Task: estimate the r²SCAN result for wolframite indium tantalate.
Answer: clamped-ion permittivity ε_∞ computed with the r2SCAN functional 4.50

Task: estimate the r²SCAN result for Li2Co(CO3)2 in Fdd2.
Answer: largest atom-resolved magnetic moment 2.53 Bohr magnetons, saturation magnetisation μ_0M_s 0.00 T and energy advantage of parallel spin alignment over the best alternative arrangement -1 meV per magnetic atom

Q: What does spin-polarised G0W0@r2SCAN give for O4 Ti1 V2 in #227 (start: r²SCAN)?
A: The lowest empty d level relative to the conduction band minimum (G0W0 on top of r²SCAN) is 0.00 eV.

Task: estimate the diffusion Monte Carlo on cohesion (with LDA's fixed nodes, against r2SCAN) result for B10 Ba2 O17 in #2.
Answer: DMC correction to E_coh -0.05 eV per atom

Q: What does HSE06 give for YAM (YAM)?
A: The theoretical lowest direct bandgap is 6.09 eV.

Task: estimate the HSE06 result for Au2 Br1 Cl3 in #2.
Answer: theoretical lowest direct bandgap 0.40 eV

Experiment gives Be3Al2Si6O18 (P6/mcc) a bulk modulus of 170 GPa (beryl, single crystal, isothermal, single-crystal XRD compression).
Task: estimate the r²SCAN result for Be3Al2Si6O18 in P6/mcc.
Answer: compression modulus 186 GPa

Q: What does r²SCAN give for Sn1 Ti5 in #65?
A: The shear modulus is 59 GPa and the Young's modulus of elasticity is 151 GPa.

Task: estimate the PBEsol+DMFT at 600 K with a fixed double counting, paramagnetic result for Al1 Co4 Mn3 in #139.
Answer: DMFT gap in the paramagnetic phase 0.0 eV, maximum root-mean-square z component of the instantaneous local moment in DMFT 3.49 Bohr magnetons and largest dynamically screened local magnetic moment along a single axis in the paramagnetic phase (DMFT) 3.28 Bohr magnetons

Q: What does r2SCANh give for In1 S3 Y1 in #11 (remark: the crystal is unstable)?
A: The S release energy relative to solid S is 0.519 eV per S atom.

Q: What does rev-vdW-DF2 give for As1 Ge2 S2 in #12?
A: The total magnetic moment per atom is 0.0 Bohr magnetons per atom.

Q: What does r²SCAN give for A15 V3Si in Pm-3n (remark: the magnetic order is undecided)?
A: The total magnetic moment per atom is 0.2 Bohr magnetons per atom.

Task: estimate the r²SCAN result for the (100) surface plane of Ca2 O8 Sn3 in #12.
Answer: ionization energy 4.4 eV

Task: estimate the diffusion Monte Carlo on cohesion (with LDA's fixed nodes, against r2SCAN) result for B1 Br1 Mg2 N2 in #15.
Answer: DMC correction to E_coh -0.03 eV per atom

Q: What does r²SCAN give for H2 O9 Si2 Zn4 in #8?
A: The compression modulus is 70 GPa.

Task: estimate the r2SCAN+DMFT at 600 K with a fixed double counting result for C6 Ti1 V5 in #12.
Answer: magnetic-ion contribution to the states at the poorer edge of the DMFT gap (0 if there is no gap or a wide band sets it) 0.00 %